Au(001) on an Al₂O₃(100) (β-gallia type) substrate by r²SCAN+rVV10 (remark: this method failed a lab check: a work of adhesion's change between two substrates) -> work of separation 0.560 J/m², work of adhesion (at most twice the metal's surface energy) 0.563 J/m², contact angle 127 degrees [experiment: Au on Al2O3 (α): work of adhesion = 0.53 J/m² (solid metal, hydrogen atmosphere, high temperature, contact angle)]